compound & symmetry & system & theory & remark & result & observed \\
\hline
2H-GaAs & - & (10-10) surface plane, 6.9 Å film & HSE06@PBE & - & calculated band gap 1.7 eV & bulk GaAs (F-43m): band gap = 1.42 eV (300 K, bulk) \\
Ag & - & (10-10) film, about 10 Å thick, with Au for the outermost Ag & PBEsol & - & density of states within about 0.2 eV of the Fermi level 0.280 states/eV per atom & - \\
MgCu2 & Fd-3m & Pt substituting for Cu, 1 in 16 & PBE & - & lattice constant a 7.076 Å; mean distance from the doped site to its 6 nearest neighbours 2.586 Å; change in volume per atom 1.086 % & - \\
trigonal AlBN2 & P3m1 & neutral antisite Al on the B sublattice (Al(B)), under -1% of biaxial strain in the (0001) plane, 36-atom cell & PBE & doubtful & calculated widest gap near the Fermi level 4.093 eV & - \\